Within PBE+D3(BJ), a neutral Bi interstitial in Bi2Te3 (R-3m) (under -2.25% of biaxial strain in the (0001) plane, 35-atom cell) is found to have a computed HOMO-LUMO gap of 0.000 eV. Within DFT-PBEsol, a Sb(Ge) center (site 5 of 5) in Ge5Si7 (P1, No. 1) (site fraction 1/10) is found to have a computed HOMO-LUMO gap of 0.000 eV. Within DFT (LDA), a Ga(Ge) center in a sheet of GeBiSbTe4 (site fraction 1/4) is found to have a computed HOMO-LUMO gap of 0.000 eV. Within HSE06@PBE, a N(O) center (3-fold site) in ZrO2 (Pca21, No. 29) (6.25% N substitution) is found to have a computed HOMO-LUMO gap of 2.619 eV, a total spin magnetic moment of the cell of 1 Bohr magnetons and a largest atomic spin magnetic moment of 0.265 Bohr magnetons. A Vac(Si)⁰ center (site 1 of 2) in SiGe (P63mc, No. 186) (32-atom host supercell) was studied in DFT-PBEsol, where its computed HOMO-LUMO gap equals 0.000 eV. Within DFT (r2SCAN), InGa3As2Sb2 (P3m1, No. 156) (biaxially strained by +1.6% in the (0001) plane) is found to have a computed HOMO-LUMO gap of 0.044 eV. Within PBEsol+U, a F(O) center (site 1 of 10) in Ta3VO10 (Pm, No. 6) (10% F substitution) is found to have a computed HOMO-LUMO gap of 0.163 eV and a computed widest DOS gap near the Fermi level EF of 0.394 eV. A Ge(In) center (next to 1 Ga and 3 S) in In3GaSe2S2 (P3m1, No. 156) (16.7% Ge substitution) was studied in DFT (LDA), where its computed HOMO-LUMO gap equals 0.000 eV. Within DFT-PBEsol, In4As3P (P-42m) (under +1.6% of biaxial strain in the (001) plane) (remark: doubtful: the k-points may have missed a band edge, or a crossing of bands) is found to have a computed HOMO-LUMO gap of 0.053 eV. Within DFT-PBEsol, In5As3Sb2 (R3m, No. 160) is found to have a computed HOMO-LUMO gap of 0.000 eV. Within PBE0, a N(O) center (site 5 of 6) in ZrTiSi2O8 (Pm, No. 6) (6.25% N substitution) is found to have a computed HOMO-LUMO gap of 3.820 eV, a total spin magnetic moment of the cell of 1 Bohr magnetons and a largest atomic spin magnetic moment of 0.552 Bohr magnetons. Within DFT-PBEsol, a neutral Ga vacancy (site 4 of 5) in Ga5Al2As7 (Cm) (42-atom cell) is found to have a computed HOMO-LUMO gap of 0.000 eV. A Vac(Si)⁰ center (site 2 of 6) in Ge4Si3 (R3m, No. 160) (42-atom host supercell) was studied in GFN1-xTB (tight binding), where its computed HOMO-LUMO gap equals 0.000 eV. A Sb(Se) center in CdZnSSe (P3m1, No. 156) (-1.5% biaxial strain in the (0001) plane (indexed on the ordered cell), 1 in 9) was studied in DFT (LDA), where its computed HOMO-LUMO gap equals 0.000 eV. A Vac(Ge)⁰ center (next to 4 Si) in Ge2Si (I-4m2, No. 119) (30-atom host supercell) was studied in DFT-PBEsol, where its computed HOMO-LUMO gap equals 0.000 eV. Within DFT-PBE, a Vac(O)⁰ center (site 6 of 6) in monoclinic WO3 (P21/c, No. 14) (32-atom host supercell) is found to have a computed HOMO-LUMO gap of 0.000 eV.